DFT results

gas-phase ion-pair formation e⁻ + ZnMe(NEtMe) → Zn(NEtMe)⁺ + CH3⁻ + e⁻
functional: B2GP-PLYP-D3(BJ)//ωB97X-D3(BJ)
remark: not checked against measurements
reaction threshold energy from thermochemistry at 0 K: 10.41 eV

bare beta-Ga2O3(010), reaction Ga* + 2 Zn(CH3)2(g) → [2 Zn in Ga's place, with 1 CH3 adsorbed]* + Ga(CH3)3(g) at a top Ga atom (originally bonded to 3 O), A = 1.37 nm² per surface cell
functional: rev-vdW-DF2//r2SCAN+rVV10
remark: not checked against measurements; the surface is metastable, as it has a lower form
ΔE of the conversion reaction: -2.18 eV

amorphous HfO2 with 6.7 OH per nm², S atom (bonded to H and C, and to Hf of the surface) of intact adsorbed MeSH, coverage 0.84 per nm²
functional: PBEsol ΔSCF on r2SCAN+rVV10 geometries
remark: its lab check passed, but had no case like this; one small patch, and a learned potential made the glass
S 2p3/2 XPS binding energy referred to the vacuum level of the surface before adsorption and calibrated to a single measured peak: 168.40 eV

isolated neutral He–Cl diatomic system, lowest state found, E(AB) − E(A) − E(B)
functional: scalar-relativistic PBE0
remark: not checked against measurements
E_int at R = 1.2 Å: 5.911 eV
E_int at R = 1.3 Å: 4.181 eV
E_int at R = 1.4 Å: 2.946 eV
E_int at R = 1.5 Å: 2.067 eV
E_int at R = 1.6 Å: 1.443 eV
E_int at R = 1.8 Å: 0.693 eV

clean (010) face of orthorhombic NiSi (Pnma, shortest axis b), surface Ni atom (bonded to 4 Si, and to Cl and Ta of the adsorbate; 0.3 Å above the adsorbate-free surface's top heavy atom) beside intact adsorbed TaCl5, adsorbed at an areal density of 0.89/nm²
functional: r2SCAN ΔSCF on r2SCAN+rVV10 geometries
remark: its lab check passed, but had no case like this; the thin slab distorts; the surface is metastable, as it has a lower form; at best metastable, as a reacted form is lower
Ni 2p3/2 core-level shift with respect to the substrate line: -0.57 eV
initial-state contribution to the Ni 2p3/2 core-level shift relative to the substrate peak: -0.56 eV
core-hole screening contribution to the Ni 2p3/2 BE shift relative to the substrate signal: -0.01 eV

gaseous ScCl2(NCO), name: dichloro(isocyanato)scandium
functional: ωB97X-D3(BJ)
scandium–chlorine distance (centre to ligand): 2.276 Å
interatomic distance d(Sc-N): 1.966 Å
Cl-Sc-Cl bond angle: 121 degrees
Cl–Sc–N valence angle: 119 degrees

amorphous SiO2 surface bearing 4.1 OH groups per nm², reaction O-H* + HfCl4 → O-HfCl3* + HCl at a full inhibitor layer of pivalic acid (bound by tBuCOOH + OH* → C5H9O2* + H2O; 2.8 per nm²), 1.45 nm² periodic slab, gas held at 10 Pa
functional: transition-state theory on r2SCAN+rVV10
remark: not checked against measurements; one patch of a glass that a learned potential made; the slab has a lower form; with estimated vibrations
log10(r_net / s⁻¹) per site at 150 °C, competing reactions neglected: 4.1
log10(r_net / s⁻¹) per site at 250 °C, competing reactions neglected: 3.7
log10(r_net / s⁻¹) per site at 350 °C, competing reactions neglected: 3.1

freestanding (101)-oriented ZrO2 thin film 8 cation layers thick, cut from the ferroelectric orthorhombic Pca2_1 phase, c-axis polarization, per 37 Å² cell: 1 extra OH⁻ on the positive side, 1 extra H⁺ on the negative side
functional: r2SCAN+rVV10
remark: not checked against measurements
effective coordination number (ECoN) of cation layer 7 from the positive polar face: 6.4
effective coordination number (ECoN) of cation layer 8 from the positive polar face: 5.0